Mg in place of one Cu atom 1.0 Å below the Al-terminated θ-CuAl2(001) surface by RPBE on rescaled rev-vdW-DF2 geometries (remark: the same calculation in rev-vdW-DF2 missed its lab check on pure metals) => substitutional formation energy E_form (Mg supplied by solid magnesium, Cu removed to solid copper) 1.07 eV, segregation energy E_seg with respect to the same type of site at a depth of 3.5 Å (negative if this site is favoured) -0.57 eV
Ge-doped antipolar orthorhombic Pbca Hf0.5Zr0.5O2 with 6.25% of the cation sites occupied by Ge, εxx = εyy = +1% referred to the polar phase's (001) plane, this phase's own lowest-energy orientation, one SQS realization, Hf15Zr15Ge2O64 by r2SCAN (remark: not checked against measurements) => relative energy with respect to the ferroelectric Pca2_1 film 34.7 meV per formula unit
bare Ru(0001) versus α-cristobalite SiO2(101) with 4.9 NH2 per nm², initial uptake of RuO4 with no inhibitor, precursor partial pressure 10 Pa by transition-state theory on r2SCAN+rVV10 (no better than guessing on published processes) (remark: this method missed its lab check on sticking probabilities; first steps on ideal surfaces, not a film's selectivity; the limits are for a further step that takes 1 s or no time; the slab has a lower form; this approach missed its lab check on selectivity; uptake on Ru(0001) may be too high) => lower limit of log10 of the uptake rate on Ru(0001) over that on aminated cristobalite (150 °C) 14.5, lower limit of log10 of the uptake rate on Ru(0001) over that on aminated cristobalite (250 °C) 12.4, lower limit of log10 of the uptake rate on Ru(0001) over that on aminated cristobalite (350 °C) 10.9, upper limit of log10 of the uptake rate on Ru(0001) over that on aminated cristobalite (150 °C) 21.9, upper limit of log10 of the uptake rate on Ru(0001) over that on aminated cristobalite (250 °C) 21.0, upper limit of log10 of the uptake rate on Ru(0001) over that on aminated cristobalite (350 °C) 20.3
substitutional C on the S site in freestanding 1T-HfS2 monolayer by r2SCAN+rVV10 + SOC (remark: the same atoms are lower as another defect; such values missed their lab check) => transition level ε(0/1+) measured from the VBM 0.45 eV, transition level ε(0/1+) measured down from the CBM 1.12 eV, ε(+1/0) − E_vac -6.19 eV, transition level ε(2-/0) measured from the VBM 0.85 eV, transition level ε(2-/0) measured down from the CBM 0.71 eV, ε(0/-2) − E_vac -5.79 eV
vapor-phase elimination of atomic I from SnH2I2 to give SnH2I by CCSD(T)//ωB97X-D3(BJ) (remark: not checked against measurements) => bond strength (BDE, 0 K) 2.62 eV
bare amorphous InGaZnO4, O atom (bonded to H and O, and to Zn of the surface; donating an H bond to O) of intact adsorbed H2O2, coverage 0.86 per nm² by PBEsol ΔSCF on r2SCAN+rVV10 geometries (remark: its lab check passed, but had no case like this; one small patch, and a learned potential made the glass; at best metastable, as a reacted form is lower; less sure, as electrons probably drifted into a level that the hole pulls down) => binding energy Eb of the oxygen 1s level with respect to the vacuum level of the surface without adsorbates (calibrated to one measured line) 539.44 eV, ΔEB(O 1s) relative to the substrate line 3.35 eV
zincblende GaAs (F-43m, #216), point defect As_Ga, charge +1, spin 1/2, about Td symmetry, nucleus: Ga with 4 As at 2.45 to 2.46 Å, 4.63 Å from the atom with the most spin, mean of 12 alike by PBEsol on HSE06 geometries (remark: the isotropic part lacks core polarization) => Fermi contact term for ⁶⁹Ga -0.10 MHz, anisotropic part (A∥ − a_iso)/2 of the ⁶⁹Ga hyperfine interaction -0.09 MHz
the gas-phase ion-pair formation e⁻ + HfF4(OH2) → HfF3(OH2)⁺ + F⁻ + e⁻ by r2SCAN-D4//ωB97X-D3(BJ) (remark: not checked against measurements) => 0 K thermochemical limit for the reaction 9.86 eV
amorphous HfO2 film surface with an areal OH density of 6.7/nm², reaction O-H* + EtI → O-C2H5* + HI (EtI = iodoethane), 1.19 nm² periodic slab model by ωB97M-V//r2SCAN+rVV10 (remark: r2SCAN+rVV10 missed its lab check on barriers; one patch of a glass that a learned potential made; the saddle may be that of another motion) => activation barrier from the adsorbed state 1.26 eV, saddle-point energy relative to the isolated reactants 0.34 eV, largest barrier from any local minimum along the path 1.32 eV
the gas-phase dissociative ionization e⁻ + GeMeI → GeMe + I⁺ + 2 e⁻ by CCSD(T)//ωB97X-D3(BJ) (remark: not checked against measurements) => 0 K thermochemical limit for the reaction 13.08 eV
the gas-phase ion-pair formation e⁻ + RuCpH(CO)2 → RuCpH(CO)⁻ + CO⁺ + e⁻ by PBE0-D3(BJ)//ωB97X-D3(BJ) (remark: not checked against measurements) => 0 K thermochemical limit for the reaction 15.14 eV
Cu2O(100) with 5.6 bridging OH per nm² (a model of copper's native oxide), reaction O-H* + Ru(C6H6)(chd) → O-Ru(chd)(C6H6·H)* (Ru(C6H6)(chd) = (benzene)(1,3-cyclohexadiene)ruthenium), 1.43 nm² cell by HSE06-D3(BJ)//r2SCAN+rVV10 (remark: not checked against measurements) => ΔE_rxn (separated reactants → adsorbed products) 0.44 eV
water-induced Si–O bond rupture in a low-κ organosilicate modeled as a Si(CH3)2(OH)-OSi(OH)3 cluster in aqueous solution, +3 explicit H2O, pure H2O, associative by LC-ωPBE-D3(BJ)/SMD//B3LYP-D4 (remark: this method missed its lab check; in ωB97M-V/SMD it lies below a neighboring minimum, so is no barrier from that side) => Gibbs free energy of the first transition state (Si-O bond formation and 2 H transfers) relative to the separated reactants at 25 °C 116.5 kJ mol⁻¹, free energy of the hydrogen-transfer transition state TS2 with respect to the isolated reactants at 25 °C 114.3 kJ mol⁻¹
periclase (MgO), point defect C_i by r2SCAN (remark: this charge state isn't settled) => d_min(C–O), q = +3 1.39 angstrom, d_min(C–O), q = 0 1.30 angstrom
SiO adsorbed on Ru/Si-terminated CsCl-type RuSi(110) by r2SCAN+rVV10//rev-vdW-DF2 (remark: the same calculation in rev-vdW-DF2 missed its lab check on binding energies; a pose that displaces a surface atom is lower) => harmonic ΔG_ads at 200 °C, 10 Pa -1.16 eV, harmonic ΔG_ads at 300 °C, 10 Pa -0.93 eV, harmonic ΔG_ads at 400 °C, 10 Pa -0.71 eV
cubic zinc-blende AlN with 8.33% of the cations substituted by Zn and 4.17% by Ta, cell and ions relaxed to zero stress, single Al42Zn4Ta2N48 SQS cell by HSE06 on r2SCAN+rVV10 geometries (remark: not checked against measurements) => energy above the wurtzite phase 87.4 meV per formula unit
the second transition state in the aqueous cleavage of the Si-O bond of Si(NH2)3-OSiH3 (a cluster model of silicon oxynitride) by water (helped by H3PO4), 3 further explicit waters, etchant at 1 mol/L, associative path; at this point: H transfer by ωB97M-V/SMD//B3LYP-D4 => Wiberg bond index of the Si–O bond to the leaving group 0.60, q_IAO(central Si) 1.78 e, IAO charge q(O) of the leaving atom -1.03 e
polar orthorhombic Hf0.5Zr0.5O2 (space group 29) with cation-site Mg at 9.38% and compensating O vacancies on 4.69% of the O sublattice, 0 GPa, Zr15Hf14Mg3O61 quasirandom supercell, single configuration, single domain, 1-axis on the long axis, 3-axis on the polarization vector as defined from cubic fluorite by r2SCAN (remark: not checked against measurements) => 33 component of the piezoelectric strain tensor d -1.3 pm/V, 31 component of the piezoelectric strain tensor d 1.6 pm/V, 32 component of the piezoelectric strain tensor d -2.5 pm/V, 15 component of the piezoelectric strain tensor d 3.1 pm/V, 24 component of the piezoelectric strain tensor d 15.3 pm/V, thin-film piezoelectric coefficient d33,f along c, substrate-clamped -1.76 pm/V
single gas-phase pair of neutral Nb and Tl atoms, state: lowest found, energy reference: free atoms by scalar-relativistic MP2 (remark: not checked against measurements; less sure, as one determinant describes the pair poorly) => potential energy of interaction with the atoms 0.35 Å apart 11105.1 eV
α-cristobalite SiO2(101) surface with 4.9 single silanols/nm², etch step (*O)2SiF2 + CF4(g) → (*O)SiF3 + *OCF3 (CF4 breaking the Si-O back bond; once the site has reacted with 1 HF), lateral cell size: 1.63 nm² by r2SCAN+rVV10 => highest occupied level of the slab relative to the vacuum level before reaction -8.20 eV, pre-reaction lowest unoccupied energy level of the slab with respect to vacuum -1.59 eV, change in the slab's outward dipole per simulation cell on going from the unreacted surface to the saddle point 0.43 e Å
the reaction CHCHO* → HCO* + CH* on Pt(111) by rev-vdW-DF2 (remark: not checked against measurements) => reaction energy at infinite separation of the adsorbed species -0.52 eV
the reaction ring-C5* → CCCCC* on Rh(211), ring-C5: a ring of bare carbon atoms by RPBE//rev-vdW-DF2 (remark: not checked against measurements; the surface itself rearranges) => reaction energy at infinite separation of the adsorbed species -1.20 eV
the gas-phase dissociation CHCl → CH + Cl by CCSD(T)//ωB97X-D3(BJ) (remark: not checked against measurements; a ground state's spin is unsure; spin-contaminated) => bond strength (BDE, 0 K) 3.94 eV
gas-phase reaction HF + Si(OH)3(Si(OH)3) → SiH(OH)3 + SiF(OH)3, second reactant: a molecular model of an oxygen vacancy, which is an Si-Si bond; surface modeled: silica by transition-state theory with Eckart tunneling on CCSD(T)//ωB97X-D3(BJ) (remark: not checked against measurements) => log10 k_HPL at 100 °C (k in cm³/molecule/s) -30.3, log10 k_HPL at 200 °C (k in cm³/molecule/s) -26.8, log10 k_HPL at 300 °C (k in cm³/molecule/s) -24.5, log10 k_HPL at 400 °C (k in cm³/molecule/s) -22.8